Simulation summary

compound	symmetry	system	method	remark	result	experiment
bare Rh(111)	-	surface Rh atom (bonded to 9 Rh, and to N and Si of the adsorbate; 0.1 Å above the adsorbate-free surface's top heavy atom) beside reacted SiMe3(NHSiMe3) (split into C4H13NSi2 (on Rh) and 2 × CH3 (on Rh)), coverage 1.01 per nm²	r2SCAN on r2SCAN+rVV10 geometries	other products may be lower	Bader charge of Rh (ground state) 0.07 e; Bader charge of Rh (with the core hole, counting its charge) -0.04 e	-
α-cristobalite SiO2(101) with 4.9 Si-H per nm²	-	etch step (*O)3SiH + HF(g) → (*O)2SiHF + *OH (HF breaking the Si-O back bond), 1.63 nm² surface cell	r2SCAN+rVV10	charges from the smooth valence density	total Bader charge of the atoms that came from the gas (at the transition state) -0.11 e; total Bader charge of the atoms that came from the gas (with the products adsorbed) -0.17 e	-
bare wurtzite ZnO(10-10)	-	reaction Zn* + 2 iPrOH(g) → Zn vacancy holding 2 H + Zn(OiPr)2(g) at a top Zn atom (originally bonded to 3 O), 1.34 nm² cell	RPBE//r2SCAN+rVV10	r2SCAN+rVV10 missed its lab check on which materials etch	overall reaction energy per atom removed 0.45 eV	-
CH3CHCH3 adsorbed on Co/Si-terminated CoSi(100)	-	-	r2SCAN+rVV10//rev-vdW-DF2	the same calculation in rev-vdW-DF2 missed its lab check; the slab's lower magnetic state isn't used	formation energy (against CH4(g) and H2(g)) 1.41 eV	-
clean RuAl(110) surface	-	Si atom (bonded to 2 H and 2 Cl) of intact adsorbed SiH2Cl2, θ = 1.00 nm⁻²	r2SCAN ΔSCF on r2SCAN+rVV10 geometries	its lab check passed, but had no case like this; at best metastable, as a reacted form is lower	core-level Si 2p3/2 binding energy (from the Fermi level, calibrated to one measured line) 102.48 eV	-
reaction of [Cu(NH<sub>2</sub>OH)(H<sub>2</sub>O)<sub>5</sub>]²⁺ with NH<sub>2</sub>OH in water to give [Cu(NH<sub>2</sub>OH)<sub>2</sub>(H<sub>2</sub>O)<sub>4</sub>]²⁺ and H<sub>2</sub>O	-	ligand, in any protonation state: hydroxylamine	r2SCAN-D4/SMD//B3LYP-D4 with 12 explicit outer waters	the same calculation in ωB97M-V/SMD missed its lab check; the method's mean absolute error on like measurements is 1.9 log units	log10 of the binding constant at 25 °C 4.0	-
Mo	Im-3m	(734) surface, unreconstructed, vicinal to (211)	RPBE on rescaled PBEsol geometries	not checked against measurements	work function 3.95 eV	Mo (Im-3m): work function = 4.55 eV (zero-temperature intercept of linear fit in T)
gaseous HfF4(NHMe2)	-	name: (dimethylamine)tetrafluorohafnium	B2GP-PLYP-D3(BJ)//ωB97X-D3(BJ)	not checked against measurements; the ion is at best metastable; a dipole-bound anion wouldn't show in this basis	adiabatic electron affinity -0.33 eV	-
amorphous In-Ga-Zn oxide (In:Ga:Zn = 3:1:2)	-	O atom (bonded to 3 In and 1 Zn; 2.78 Å from the defect) at interstitial H (charge -1; as a hydroxyl; nearest metals In at 2.3 Å, In at 2.4 Å, In at 2.4 Å, In at 2.8 Å and In at 2.9 Å)	r2SCAN meta-GGA	such values missed their lab check; a learned potential made the glass; it may ionize in a larger cell; metals trap two of the electrons, and in HSE06 such forms are almost never as stable as charge +1	quadrupole coupling C_Q of ¹⁷O -2.46 MHz; field-gradient asymmetry η 0.63	-
WF<sub>6</sub> on hydroxylated β-Ga<sub>2</sub>O<sub>3</sub>(010) with 5.8 μ1-OH and 5.8 bridging OH per nm²	-	coverage 0.73 per nm², reacted: WOF6 (with O from the surface, on Ga)	HSE06-D3//r2SCAN+rVV10	not checked against measurements; other products may be lower	reactive adsorption energy from the gas (negative if exothermic) -1.68 eV	-
the gas-phase dissociative ionization e⁻ + NiCl(OH) → NiCl + OH⁺ + 2 e⁻	-	-	CCSD(T)//ωB97X-D3(BJ)	not checked against measurements	thermochemical threshold energy at 0 K 16.86 eV	-
Ru deposition on an Ru(0001) substrate by thermal ALD with sequential exposures to Ru(CO)<sub>5</sub> and then CH<sub>3</sub>CH<sub>2</sub>OH	-	doses: 10 Pa for 2 s then 100 Pa for 10 s, with 5 s purges	a mean-field microkinetic model on RPBE//rev-vdW-DF2 (worse than guessing on published processes)	this model missed its lab check; the model has no sink for the precursor's carbon, so any that stays limits growth; unlimited, CVD-like growth from an endless supply of gas	net Ru growth per cycle (400 °C) 130000 atoms/nm²	-
isolated Mo⁰–Ta⁰ atom pair	-	lowest electronic state found, relative to the separated-atom limit	scalar-relativistic CCSD(T)	not checked against measurements; lacks spin-orbit coupling, which matters here	interaction energy (1.2 Å apart) 73.77 eV; interaction energy (1.3 Å apart) 42.13 eV; interaction energy (1.8 Å apart) -2.176 eV	-
amorphous indium gallium zinc oxide with an atomic ratio of In:Ga:Zn = 1:3:2	-	O atom (of a hydroxyl; neighbours Zn at 2.08 Å (which has 5 O), In at 2.27 Å (6 O), In at 2.32 Å (6 O); H at 0.971 Å; 0.97 Å from the defect) at interstitial H (charge +1; as a hydroxyl; nearest metals Zn at 2.4 Å, In at 2.5 Å, In at 2.8 Å, Ga at 2.9 Å and Zn at 2.9 Å), broadening width 1 eV, energies corrected to reproduce the experimental peak in ZnO	r2SCAN with a full core hole	such values missed their lab check; a learned potential made the glass	onset of the O K-edge absorption (where the cross-section reaches 0.25 Mb) 533.38 eV; centroid of the O K-edge absorption (over 528 to 548 eV) 539.06 eV; peak energy of the O K-edge absorption (1st of 2 peaks) 534.8 eV; peak energy of the O K-edge absorption (2nd of 2 peaks) 539.1 eV	-
wurtzite AlN	-	Ti on the Al site, defects of charge +1, no scattering by free electrons or holes, mean over crystal directions	HSE06 (partly with r2SCAN force constants) + T-matrix and Boltzmann transport	the same calculation in r2SCAN missed its lab check on dopants that give free carriers; the defect's scattering is probably a little low	threshold defect concentration (lowering the lattice thermal conductivity at 300 K by 10%) 1.7e+19 cm⁻³; threshold defect concentration (lowering the lattice thermal conductivity at 300 K by 50%) 2.7e+20 cm⁻³	-
4H-SiC	P63mc	F on C's site, in its lowest form at each charge	HSE06 hybrid DFT	not checked against measurements	change in formation energy at a hydrostatic volume change of -1.5% (charge 0) 130 meV; change in formation energy at a hydrostatic volume change of +1.5% (charge 0) -135 meV; change in formation energy at +2% biaxial strain in the (001) plane (charge 0) -154 meV; change in formation energy at -1% strain under uniaxial stress along [100] in the most favourable orientation (charge 0) -117 meV; change in formation energy at +1% strain under uniaxial stress along [100] in the most favourable orientation (charge 0) -82 meV	-